Computed values

r2SCAN+U predicts that InGaVF₆ (space group P312) has a maximum sphere-projected spin moment of 2.29 μ_B.
r²SCAN predicts that ScHf₂P (space group Cmcm) has a density of states at the Fermi level with spin-orbit coupling of 0.51 per eV per atom and an E_coh with spin-orbit coupling of 5.69 eV atom⁻¹.
r²SCAN gives Co₃RuSb₈ (space group P2/m) a density of electronic states at ε_F of 0.20 per eV per atom.
r²SCAN gives ScNb (space group P2₁/m) a size of the Nb NMR quadrupolar coupling C_Q of 28.6 MHz and a highest NQR transition frequency for Nb of 4.76 MHz.